Simulation summary

Task: estimate the PBEsol+DMFT result for Ti₂VIr₂CoAl₂ (P4̄m2) (ordered, space group P4̄m2, 33% unlike pairs).
Answer: largest long-lived d-shell local moment in the paramagnetic state 2.081 μ_B and largest instantaneous d-electron local moment 2.608 μ_B

Task: estimate the PBEsol+DMFT result for VSe (P63/mmc) (remark: not the ground state).
Answer: largest long-lived d-shell local moment in the paramagnetic state 2.947 μ_B and largest instantaneous d-electron local moment 3.098 μ_B

Task: estimate the PBEsol+DMFT result for Co₂NiGa (P4/mmm) (lattice fixed to that of Pt₂NiGa).
Answer: largest long-lived d-shell local moment in the paramagnetic state 1.448 μ_B, largest instantaneous d-electron local moment 1.796 μ_B and quasiparticle mass enhancement 1/Z 6.345

Task: estimate the PBEsol+DMFT result for Cr₁₃Sn₃ (Pm3̄m).
Answer: largest long-lived d-shell local moment in the paramagnetic state 1.579 μ_B, largest instantaneous d-electron local moment 2.608 μ_B and quasiparticle mass enhancement 1/Z 1.845

Q: What does PBEsol+DMFT give for Mn₂Pt (P3̄m1) (under 20 GPa)?
A: The largest long-lived d-shell local moment in the paramagnetic state is 3.310 μ_B and the largest instantaneous d-electron local moment is 3.516 μ_B.

Q: What does PBEsol+DMFT give for Hf₂Mn₂N (Cmmm)?
A: The largest long-lived d-shell local moment in the paramagnetic state is 2.429 μ_B and the largest instantaneous d-electron local moment is 2.960 μ_B.

Task: estimate the PBEsol+DMFT result for Mg2Ni3Si (R-3m) (-2% uniaxial strain along [0001]).
Answer: largest long-lived d-shell local moment in the paramagnetic state 0.041 μ_B, largest instantaneous d-electron local moment 0.921 μ_B and quasiparticle mass enhancement 1/Z 1.201

Task: estimate the PBEsol+DMFT result for ZrNbGaC (P6̄m2) (ordered, space group P6̄m2, 0% unlike pairs).
Answer: largest long-lived d-shell local moment in the paramagnetic state 0.095 μ_B, largest instantaneous d-electron local moment 1.701 μ_B and quasiparticle mass enhancement 1/Z 1.046